formula	space group	system	theory	result
antiperovskite Ca3SnO	Pm-3m	+2.25% biaxial strain in the (110) plane	optPBE-vdW	lowest zone-center optical phonon frequency (negative if imaginary) 95.39 cm⁻¹
HgNi	Pm-3m, #221	-2.25% biaxial strain in the (001) plane, other dimensions held	vdW-DF2	lowest zone-center optical phonon frequency (negative if imaginary) 142.8 cm⁻¹
LaHBrI	P6_3mc, #186	-	vdW-DF3-opt1	lowest zone-center optical phonon frequency (negative if imaginary) 18.09 cm⁻¹
Ag2Sb	C2/c, #15	-	GGA-PBEsol	lowest zone-center optical phonon frequency (negative if imaginary) 31.13 cm⁻¹; electron-phonon mass enhancement parameter λ 1.128; electron mean free path at 300 K 3.248 nm